DFT results

LAK ΔSCF on r²SCAN geometries run on amorphous In-Ga oxide (In:Ga = 1:1), O atom (neighbours Ga at 1.83 Å (which has 4 O), Ga at 2.01 Å (6 O), In at 2.11 Å (5 O)), defect-free, quenched sample 5 (remark: not checked against measurements; a learned potential made the glass) finished: O 1s XPS binding energy shift vs. the mean over O atoms in the defect-free film = -0.17 eV